BaSiF (R-3m, no. 166); DFT-LDA (remark: doubtful: it includes the strain energy of another functional's geometry); formation enthalpy: -2.18 eV/atom
K3LiO2 (Ibam); GGA-PBEsol; formation enthalpy: -1.18 eV/atom